DFT results

Calculations on LaMg2GaO5 in Cmcm with DFT-r2SCAN yield a ΔE$_{f}$ of -2.8 eV atom⁻¹. With DFT-r2SCAN, we obtain for In4C3H10SF12 in Cm a magnetic moment of 0.0 Bohr magnetons per atom. With DFT-r2SCAN, we obtain for MnP in P63/mmc a ΔE$_{f}$ of -0.5 eV atom⁻¹. In the lab, MnP (Pnma) shows a formation enthalpy of -27 kcal/mol (298 K). Calculations on W$_{9}$Hg$_{2}$O$_{27}$ in #189 with DFT-HSE06 yield a theoretical density of 7.61 g cm⁻³ and an E$_{hull}$ (compound itself excluded from the hull) of 58 meV/atom. With DFT-r2SCAN, we obtain for FeKSe$_{2}$ in #15 an average volume per atom of 28 A^3/atom. Calculations on FeBr$_{2}$ in #62 with r²SCAN+U+rVV10 yield a calculated energy gap of 3.0 eV. With DFT-r2SCAN, we obtain for KOsBeH7 in C2 a ΔE$_{f}$ of -0.2 eV atom⁻¹. With r²SCAN+rVV10, we obtain for In$_{4}$Zn$_{3}$Te$_{9}$ (42$\bar{3}$) in #5 an E$_{surf}$ of 0.5 J m-2.